First-principles data

compound	space group	case	functional	remark	result	experiment
orthorhombic Ba1 O6 Pb1 Sn1 Ti1	Imm2, no. 44	-	MACE-MPA-0 (machine-learned potential)	-	cell volume per atom 15.2 Å3/atom	-
TiP-type ZrAs	-	lead on the arsenic site (Pb(As)) (site 2 of 2), 1 in every 16 substituted	r²SCAN	-	near-Fermi-level density of states (DOS, window half-width ≈ 0.4 eV) 0.355 states/eV per atom	-
tetragonal Co2 Cu1 Ni1 (100) surface	I4/mmm, no. 139	5.1 Å slab	GGA-PBEsol	-	γ_surf 2.58 J/m^2	-
orthorhombic ordered Sn0.5Ge0.5Se	Pmc21, no. 26	free-standing 2D crystal, N = 2 layers	DFT-LDA	-	electron effective mass m* 0.42 m_0	-
orthorhombic Ca1 Ge1 Sr1 (001) surface	Pnma, no. 62	4.6 Å slab	GGA-PBE	doubtful: the gap is so narrow that the bands may be crossed or inverted	computed E_gap 0.02 eV	-
3R-MoSSe	R3m, no. 160	free-standing 2D crystal, 1 ML	r²SCAN	doubtful	E_vac − E_CBM 4.46 eV	-
β-Sn-type InSb (100) surface	-	17.4 Å slab	DFT-LDA	-	work function Φ 4.34 eV	InSb (zinc blende, F-43m): work function 4.77 eV
triclinic Nb1 O5 Ta1	P1, no. 1	vanadium on the tantalum site (site 3 of 3), 1 in every 6 substituted	r²SCAN	-	a-axis length 6.902 Å; lattice parameter b 7.154 Å; lattice constant c 7.228 Å; mean distance between the dopant and its 5 nearest neighbours 1.822 Å; volumetric strain based on volume per atom -2.277 %	-
orthorhombic Pd1 Pt1 Si2	Pmc21, no. 26	+2.4% biaxial strain in the (010) plane, indexed on the ordered cell	r²SCAN	-	near-Fermi-level density of states (DOS, window half-width ≈ 0.4 eV) 0.231 states/eV per atom	-
GeSi2N4	Pm	C substituting for N (site 4 of 8), 12.5% C	LAK	-	computed largest gap near EF 2.330 eV; computed gap between the highest occupied and lowest unoccupied levels 0.814 eV	-
monoclinic Ge1 Ni1 Si1 Zr1	Pm, no. 6	-	GGA-PBE	doubtful: it includes the strain energy of another functional's geometry	formation enthalpy -0.37 eV per atom	-
Ga3Al2P4As	R3m	(11-20) surface, 5.9 Å film	SevenNet-l3i5 (machine-learned potential)	-	γ_surf 0.80 J/m^2	-
Ag2CoSn	P4/nmm	(100) surface, 4.1 Å film	optB88-vdW	doubtful: it includes the strain energy of another functional's geometry	γ_surf 1.08 J/m^2	-
In	Im-3m	(111) surface, 5.5 Å film	r2SCAN+rVV10	doubtful	near-Fermi-level density of states (DOS, window half-width ≈ 0.2 eV) 0.519 states/eV per atom	-
orthorhombic N3 Sc1 Zr2	Immm, no. 71	-	PET-OMat-S (machine-learned potential)	-	cell volume per atom 11.9 Å3/atom	-
trigonal B1 In1 P2	P3m1, no. 156	cadmium on the indium site (Cd(In)), 1 in every 9 substituted	r2SCAN+D3(BJ)	-	near-Fermi-level density of states (DOS, window half-width ≈ 0.4 eV) 0.112 states/eV per atom	-
reidite (ZrSiO4)	-	neutral zirconium-site vacancy (V(Zr)), 24-atom simulation cell, with respect to the elemental phases	SevenNet-l3i5+D3(BJ) (machine-learned potential)	-	defect formation energy 16.37 eV	-
orthorhombic Au2 Sn1 Te3 (100) surface	Imm2, no. 44	6.8 Å slab	GGA-PBEsol	-	work function Φ 4.74 eV	-
monoclinic Al5 In1 N6	Cm, no. 8	-	mBJ	-	computed largest gap near EF 3.615 eV; computed gap between the highest occupied and lowest unoccupied levels 3.615 eV	-
MgRuSn4	I4/mcm	-	r²SCAN	doubtful	near-Fermi-level density of states (DOS, window half-width ≈ 0.4 eV) 0.182 states/eV per atom	-
orthorhombic Ir1 O4 W1	Cmmm, no. 65	neutral iridium antisite on the tungsten site (Ir(W)), 24-atom simulation cell, with respect to the elemental phases	GGA-PBEsol	-	defect formation energy 3.41 eV	-
TlVO3	Pbcm	(010) surface, 21.9 Å film	r²SCAN	-	VBM depth below vacuum 7.23 eV	-
orthorhombic Li1 P5 (100) surface	Pna21, no. 33	10.5 Å slab	DFT-LDA	doubtful: it includes the strain energy of another functional's geometry	γ_surf 0.82 J/m^2	-
Sm2O2Te	I4/mmm	(101) surface, 3.8 Å film	r²SCAN	doubtful: so small a gap may close between the k-points	computed E_gap 0.09 eV	-